First-principles data

According to SOGGA, SnNiAuIn(010) surface (space group C2/m) (6.2 Å thick layer) has a WF of 4.39 eV.
According to DFT (LDA), a sodium substitutional on calcium in a sheet of CaS2O6 (substituted fraction x = 1/4) has a WF of 8.04 eV.
According to hybrid DFT (HSE06), TiHfSi2O8(010) surface (space group Immm) (9.4 Å thick layer) has an average nearest-neighbor distance ⟨dNN⟩ of 1.783 Å, a distance between the top and bottom atomic planes of the slab of 8.828 Å and a shortest interatomic distance d_min of 1.670 Å.
According to vdW-DF3-opt1, scheelite hafnium germanate(101) surface (8.8 Å thick layer) has a conduction band minimum below the vacuum level of 3.13 eV.
According to PET-OMat-S (machine-learned potential), CuNiYLa (space group F-43m) (remark: without LO-TO splitting) has a maximum zone-center phonon frequency (no LO-TO splitting) of 131 cm-1.
According to PET-OMat-S+D3(BJ) (machine-learned potential), BiSbS2I2 (space group Pmn2_1) has a volume per atom of 29.3 Å3/atom.
According to HSE06+D3(BJ), Hf2VS4Se2 (space group C2/m) (remark: doubtful) has a calculated band gap of 0.47 eV.
At the DFT (PBEsol) level, Zr2WPdSi4 (space group Pm) shows an average DOS within approximately ±0.4 eV of the Fermi level of 0.393 states/eV per atom.
According to DFT (r2SCAN), S substituting for Te in Cu3NbSe3Te (space group R3m) (1 in 4) has a lattice constant a of 8.111 Å, a cell length c of 9.805 Å, a mean dopant–neighbour distance over the 4 closest atoms of 2.337 Å and a change in average atomic volume of -1.609 %.
At the optB86b-vdW level, the (100) surface of CaMgGe (space group Pnma) (11.1 Å film) shows an ionisation energy of 2.39 eV.
At the DFT (r2SCAN) level, InZnPt2Mg2 (space group P-4m2) (remark: doubtful) shows an average DOS within approximately ±0.4 eV of the Fermi level of 0.386 states/eV per atom and a mixing enthalpy with respect to F-43m MgPtIn and F-43m MgPtZn of 25.34 meV/atom.
At the DD-r2SCANH level, the neutral iodine self-interstitial in MnTlAsI6 (space group P312) (27 atoms per supercell) shows a calculated largest spacing between adjacent energy levels near the Fermi level of 1.350 eV, a calculated energy gap between occupied and unoccupied states of 1.063 eV, a total spin magnetic moment of the cell of 14 μB and a max. atomic spin moment ms of 4.623 μB.